At the r2SCAN level, BiCaAsO6 in No. 149 (+0.5% biaxial strain in the (11-20) plane) shows a wavenumber of the lowest-lying optical phonon at the Brillouin zone centre (negative if imaginary) of 107.4 cm-1, a direction-averaged optical dielectric constant of 3.951 and a n_avg (long-wavelength limit, mean over directions) of 1.988. At the r2SCAN level, Al3Ru2 in No. 164 shows a wavenumber of the lowest-lying optical phonon at the Brillouin zone centre (negative if imaginary) of 151.7 cm-1. According to MACE-MPA-0 (machine-learned potential), Pd6Ge2S in No. 189 (remark: doubtful: it relaxed to a cell whose proportions differ from the given one's by over 8%) has a wavenumber of the lowest-lying optical phonon at the Brillouin zone centre (negative if imaginary) of 49.87 cm-1. At the PET-OMat-S (machine-learned potential) level, Nb5Mo in Cmmm shows a wavenumber of the lowest-lying optical phonon at the Brillouin zone centre (negative if imaginary) of 111.7 cm-1. According to HSE06, CuRhTi in No. 15 (+4.5% biaxial strain in the (010) plane) has a wavenumber of the lowest-lying optical phonon at the Brillouin zone centre (negative if imaginary) of 35.39 cm-1. At the HSE06 level, PtLa2Te in No. 166 shows a wavenumber of the lowest-lying optical phonon at the Brillouin zone centre (negative if imaginary) of 67.57 cm-1. At the r2SCAN level, In5N4As in No. 119 shows a wavenumber of the lowest-lying optical phonon at the Brillouin zone centre (negative if imaginary) of 45.98 cm-1. According to PET-OMat-S (machine-learned potential), Cu4Ni in No. 87 (on the lattice of TiCu4) has a wavenumber of the lowest-lying optical phonon at the Brillouin zone centre (negative if imaginary) of 132.5 cm-1. According to PBEsol, In5PAs2Sb2 in C2/m (+2.25% shear strain between [001] and [010]) has a wavenumber of the lowest-lying optical phonon at the Brillouin zone centre (negative if imaginary) of 40.29 cm-1. At the PBEsol level, WRu3 in Cmmm (on the lattice of WMo3) shows a wavenumber of the lowest-lying optical phonon at the Brillouin zone centre (negative if imaginary) of -201.3 cm-1. According to PBEsol, InZrHf in No. 129 (-3.6% biaxial strain in the (110) plane) has a wavenumber of the lowest-lying optical phonon at the Brillouin zone centre (negative if imaginary) of 69.58 cm-1. At the LDA level, WSnS2Se2 in No. 187 shows a wavenumber of the lowest-lying optical phonon at the Brillouin zone centre (negative if imaginary) of 39.10 cm-1. At the PBEsol level, GaInAg2Te4 in No. 82 (at 8 GPa) shows a wavenumber of the lowest-lying optical phonon at the Brillouin zone centre (negative if imaginary) of -25.55 cm-1. At the PBEsol level, MgScTiCSn in No. 47 (+0.75% uniaxial strain along [010]) shows a wavenumber of the lowest-lying optical phonon at the Brillouin zone centre (negative if imaginary) of 126.2 cm-1. At the HSE06 level, LaPtIn3 in I4mm (+2% biaxial strain in the (001) plane, other dimensions held) shows a wavenumber of the lowest-lying optical phonon at the Brillouin zone centre (negative if imaginary) of 33.29 cm-1. According to LDA, AlB3P3As in No. 6 has a wavenumber of the lowest-lying optical phonon at the Brillouin zone centre (negative if imaginary) of 68.08 cm-1.